DFT results

Calculations on CuMoO4 (copper molybdate) (P21) with r²SCAN+U yield a crystallographic density Dx of 5.32 g/cm3 and an energy relative to competing phases of 80 meV per atom. Calculations on Mn2TaMoO6 (R3) with r²SCAN+U yield a crystallographic density Dx of 6.76 g/cm3 and an energy relative to competing phases of 21 meV per atom. With r2SCAN, we obtain for BaSrGa2Se5 (Pca21) a crystallographic density Dx of 4.67 g/cm3, an energy relative to competing phases of 107 meV per atom and an atomisation energy per atom of 3.88 eV/atom. With r2SCAN, we obtain for Nb2NiAl3 (P63/mmc) a crystallographic density Dx of 6.09 g/cm3, an energy relative to competing phases of -85 meV per atom, an atomisation energy per atom of 5.29 eV/atom and a D(EF) of 0.27 per eV per atom. With r²SCAN+rVV10, we obtain for LaAl3Te6 (P21/c) a crystallographic density Dx of 4.94 g/cm3, an energy relative to competing phases of 9 meV per atom and an atomisation energy per atom of 3.91 eV/atom. With r2SCAN, we obtain for YCo2Cu3 (Pmma) a crystallographic density Dx of 7.69 g/cm3, an energy relative to competing phases of 149 meV per atom, an atomisation energy per atom of 4.21 eV/atom and a D(EF) of 0.60 per eV per atom. Calculations on Co2Al2S5 (P3m1) with r²SCAN+rVV10 yield a crystallographic density Dx of 3.32 g/cm3, an energy relative to competing phases of 94 meV per atom, an atomisation energy per atom of 4.49 eV/atom and a D(EF) of 0.09 per eV per atom. Calculations on Sn4Sb3 (R-3m) with r²SCAN+rVV10 yield a crystallographic density Dx of 6.87 g/cm3, an atomisation energy per atom of 3.19 eV/atom and a D(EF) of 0.305 per eV per atom.